Simulation summary

DFT-r2SCAN predicts that monoclinic Ca₂Os₂Ge₂C (space group C2/m) has a minimum first-shell coordination distance d_min of Os of 1.867 angstrom and a d_max from Os to its first coordination shell of 1.867 angstrom.